Simulation summary

L12 Ni3Ge (Pm-3m), (111) surface, slab: large / r²SCAN / adsorption energy of F by r2SCAN: -0.53 eV
CdI2-type TiTe2 / r²SCAN+D4 / density: 6.06 g/cm³ / states at Fermi level: 0.41 per eV per atom [measured: density 6.24 g/cm³]
HfZr3O8 (P-1) / r²SCAN / density: 6.84 g/cm³ / energy above competing phases: 0 meV/atom / cohesive energy: 7.60 eV/atom
NaMg3SbO6 (C2) / r²SCAN / magnetic moment: 0.0 μB/atom
spinel CoRh2O4 / r²SCAN+U / bulk modulus: 201 GPa
Zr6N7Te2 (P-3m1) / r²SCAN / volume: 15 Å³/atom
NiSnF8 (P-1) / r²SCAN+rVV10 / magnetic moment: 0.0 μB/atom
VMoC2 (P63/mmc) / r²SCAN / shear modulus: 191 GPa / Young's modulus: 481 GPa
KTaW3O12 (R-3) / HSE / calculated band gap: 4.6 eV
Ni3Sb (I4/mmm) / r²SCAN / bulk modulus: 182 GPa
Sr3LaSbTe3 (P4/mmm) / r²SCAN+rVV10 / calculated band gap: 0.5 eV
La2Ta3Nb3O18 (P-6) / HSE / calculated band gap: 5.0 eV
YCuSb (P-6m2), (10-17) surface / r²SCAN / surface energy: 1.0 J/m2
Ta2MoO8 (Cmcm) / r²SCAN+rVV10 / density: 6.40 g/cm³ / energy above competing phases: 105 meV/atom / cohesive energy: 6.78 eV/atom
Zr3O3N2 (Cmcm) / r²SCAN / electronic permittivity by r2SCAN: 5.36
Ca3Sc2Sn3 (P63/mcm), (11-22) surface / r²SCAN / surface energy: 0.8 J/m2